Simulation summary

| Compound | Space group | Theory | Remark | Mixing energy relative to CoRh₂CuAl₈ and CoPt₂CuAl₈ in the Cmmm structure [meV atom⁻¹] |
|---|---|---|---|---|
| CoPtRhCuAl₈ | Cmmm | SCAN | doubtful: it includes the strain energy of another functional's geometry | 3.983 |